DFT results

Compound & Space group & Theory & Length of lattice vector a [Å] & b [Å] & Unit-cell parameter c [Å] & Conventional unit cell angle β [degrees] \\
\hline
GeSi2 & Pm & PBE & 6.811 & 3.938 & 9.637 & 90.00 \\